Calculated properties

1. TaWTe4 (P-6m2): rev-vdW-DF2 density of states within about 0.2 eV of the Fermi level 0.528 states/eV per atom